Simulation summary

Compound	Case	Theory	Remark	Result
loss of one H atom from adsorbed BH2F to the Rh(111) surface, leaving BHF* and H*	-	RPBE//rev-vdW-DF2	not checked against measurements	reaction energy (each species adsorbed separately) -0.78 eV
β-Si3N4(0001) surface with 6.0 NH2/nm² and 6.0 NH/nm²	reaction N-TaCl4* + NH3 → N-TaCl3(NH2)* + HCl (co-reactant's ligand exchange; following N-H* + TaCl5 → N-TaCl4* + HCl; the grafted Ta is bonded to one N of the surface; one surface proton has also moved), surface cell area 1.50 nm²	rev-vdW-DF2//r²SCAN+rVV10	not checked against measurements; other bonds change too	reaction energy (from the separated reactants to the separated products) 0.90 eV; reaction energy (from the separated reactants to the adsorbed products, before desorption) 0.07 eV; desorption energy of the gaseous product 0.83 eV
Mo(110), with half a layer of O in threefold hollows (2×1)	reaction H2 → H* + H* (on the surface's metal atoms), 1.12 nm² cell	RPBE//r²SCAN+rVV10	not checked against measurements	reaction energy (from the separated reactants to the adsorbed products) -0.47 eV
Ti(NH3)Cl* fragmentation step giving TiCl* + NH3* on a TiN(100) slab with an N/Ti mixed termination	-	r²SCAN+rVV10//rev-vdW-DF2	this method puts whole depositions too far uphill	reaction energy (each species adsorbed separately) 0.30 eV
clean W(110) surface	reaction AlEt3 → C6H14Al* + H* (by C-H scission; AlEt3 = triethylaluminium) at a full inhibitor layer of (dimethylamino)trimethylsilane (bound by SiMe3(NMe2) → SiC5H14N* + ½ H2; 2.0 per nm²), 1.48 nm² surface unit cell	r²SCAN+rVV10	not checked against measurements	reaction energy (from the separated reactants to the adsorbed products) -1.12 eV
the reaction MoO2Cl* → MoOCl* + O* on Si-terminated tetragonal MoSi2(112)	-	optB88-vdW//rev-vdW-DF2	this method puts whole depositions too far uphill; the surface itself rearranges	reaction energy (each species adsorbed separately) -0.15 eV
the reaction SiO* → O* + Si* on Si-terminated NiSi2(111)	-	optB88-vdW//rev-vdW-DF2	not checked against measurements	reaction energy (each species adsorbed separately) 0.99 eV
amorphous Ta2O5 with 4.7 OH/nm²	reaction Ru(PhEt)(Et-chd) → RuC8H12* + C8H10* (Ru(PhEt)(Et-chd) = (1-ethyl-1,4-cyclohexadiene)(ethylbenzene)ruthenium), 1.27 nm² surface unit cell	r²SCAN+rVV10	not checked against measurements; one patch of a glass that a learned potential made; the slab has a lower form	reaction energy (from the separated reactants to the adsorbed products, with the surface annealed) -0.42 eV
Ta(NH)I4_ads → Ta(HI)NI3_ads on TaN(10-11) (ε phase, N surface termination)	-	r²SCAN+rVV10//rev-vdW-DF2	this method puts whole depositions too far uphill	reaction energy (each species adsorbed separately) 2.33 eV
the reaction AlF* → Al* + F* on Al-terminated γ-TiAl(110)	-	optB88-vdW//rev-vdW-DF2	this method puts whole depositions too far uphill	reaction energy (each species adsorbed separately) 0.81 eV
the reaction AlF2* → AlF* + F* on Al-terminated Al3Ta(110)	-	r²SCAN+rVV10//rev-vdW-DF2	this method puts whole depositions too far uphill	reaction energy (each species adsorbed separately) 0.87 eV
reaction of adsorbed H2O with adsorbed O to form 2 adsorbed OH on aluminum-terminated Al3Ti(110)	-	r²SCAN+rVV10//rev-vdW-DF2	not checked against measurements	reaction energy (each species adsorbed separately) -0.25 eV